{"compound": "zinc sulfide", "space_group": "P3m1, no. 156", "system": "600 K", "method": "r2SCAN", "cubic forces at classical thermal displacements percent of harmonic": 28, "four phonon percent of heat carrying phonons scattering": 31, "tunnelling percent of conductivity": 5}
{"compound": "calcium gallogermanate", "space_group": "C2, no. 5", "system": "holes", "method": "HSE06 with spin–orbit coupling", "remark": "The holes are so heavy that they may hop rather than move in bands, which the calculation assumes", "highest power factor over relaxation time (300 K) [×10¹⁰ W/(m K² s)]": 6.8, "highest power factor over relaxation time (600 K) [×10¹⁰ W/(m K² s)]": 5.3, "highest power factor over relaxation time (900 K) [×10¹⁰ W/(m K² s)]": 5.2}